{"compound": "Fe5Rh", "space_group": "Cmmm, #65", "method": "r²SCAN", "closest Fe–Fe contact distance [angstrom]": 2.46, "d_NN(Fe–Rh) [angstrom]": 2.53}
{"compound": "CrAu2", "space_group": "C2/m, #12", "method": "r²SCAN", "elastic constant C11 [GPa]": 198, "elastic constant C12 [GPa]": 119, "elastic constant C13 [GPa]": 99.9, "elastic constant C22 [GPa]": 166, "elastic constant C23 [GPa]": 127, "elastic constant C33 [GPa]": 154}